Simulation summary

Crystal & Space group & Theory & Modulus of elasticity in shear [GPa] & E [GPa] & expt. \\
\hline
Ga$_3$Ni$_4$Hf & P4/mmm & r2SCAN meta-GGA & 56 & 153 & - \\
BC$_2$N & R3m & DFT (PBE) & 436 & 954 & BC2N (cubic (c-BC2N)): shear modulus 238 GPa (polycrystal, nanostructure, nanocrystalline, Brillouin scattering) \\